Calculated properties

[r²SCAN] trigonal Ta2N (space group P-31m, No. 162), bound He–vacancy pair, with the vacancy on the Ta site,, helium with 3 N in its first coordination shell: minimum He-N distance = 2.21 angstrom, d(He–V_Ta) with the vacancy at the nearest ideal Ta site = 0.03 angstrom